Computed values

compound; space group; method; result
Ba₂SrB₆O₁₂; No. 167; r²SCAN; "G-modulus 18.5 GPa; elastic modulus (E) 49.5 GPa; Poisson's ratio 0.34; crystal density 3.69 g/cm^3; K 41.1 GPa; universal elastic anisotropy index 6.5"
BaAg₂S₂ (barium silver sulfide); No. 141; HSE; "computed minimum vertical gap between the valence and conduction bands 3.15 eV; computed electronic band gap E_g with SOC included 3.04 eV"
intermetallic Ti₂Co₄Al₃; No. 164; r²SCAN; "principal component of the electric field gradient at the titanium site 1.17 ×10²¹ V/m²; asymmetry parameter of the electric field gradient at Ti 0.00; magnitude of the Ti quadrupole coupling constant 7.01 MHz; highest nuclear quadrupole resonance frequency of titanium 1.50 MHz"
ZrTaCo₂Ir₂Zn₂; No. 115; r²SCAN; "average QTAIM atomic volume of Zr 12.2 Å³; average QTAIM atomic volume of Ta 12.7 Å³; average QTAIM atomic volume of Co 13.0 Å³; average QTAIM atomic volume of Ir 21.1 Å³; average QTAIM atomic volume of Zn 11.5 Å³"